Calculated properties

CoCu6 (space group R-3m, No. 166) | DFT (PBEsol) | ΔEf 0.04 eV atom⁻¹
CsLuTe2(11-20) (space group R-3m, No. 166), d_slab = 4.4 Å | HSE06 hybrid DFT | calculated Eg (direct) 2.970 eV
Rh2PdSn (space group I4/mmm) | r2SCAN+rVV10 (remark: doubtful: it includes the strain energy of another functional's geometry) | ΔEf -0.32 eV atom⁻¹
CaLa2Ag3Au3 (space group P-62m) | r2SCAN meta-GGA | ΔEf -0.58 eV atom⁻¹
CdGeK2Se4, (100)-oriented slab, around 8 Å in thickness, indices relative to the ordered structure's axes | HISS+SOC | calculated Eg (direct) 2.852 eV
Al8Mn5 (space group R3m, No. 160) | DFT (PBEsol) | N(E) within ~0.4 eV of EF 0.689 states/eV per atom | spin polarisation near the Fermi level -9.85 % | maximum atom-resolved spin moment 0.862 Bohr magnetons
CdF4Rb2 (space group I4/mmm, No. 139) | TASK | effective mass of electrons 0.64 mₑ
FeIr2Pt(100) (space group I-4m2, No. 119), d_slab = 5.7 Å | DFT (PBEsol) | mean NN distance 2.610 angstrom | separation of the film's two opposite outermost atomic planes 3.730 angstrom | shortest interatomic distance d_min 2.577 angstrom
CsKSnZn (space group Ama2, No. 40), neutral Zn vacancy (V_Zn), 32-atom cell, μi = μi(pure element) | r2SCAN meta-GGA | formation energy E_f 0.89 eV
FeNi6Pt2(001) (space group C2/m, No. 12), d_slab = 14.4 Å | r2SCAN+rVV10 (remark: doubtful: it includes the strain energy of another functional's geometry) | γ_surf 2.71 J/m2
CuSn2 (space group Fm-3m, No. 225), Ga atom occupying a Sn lattice site (Ga_Sn), 1 out of 16 | MACE-MPA-0 (machine-learned potential) | substitution energy E_sub -0.10 eV
In2Se3Zr (space group P2_1/m, No. 11), Sb atom occupying a Se lattice site (Sb_Se) (3-fold site), 1 out of 12 | r2SCAN+rVV10 | calculated energy gap between occupied and unoccupied states 0.000 eV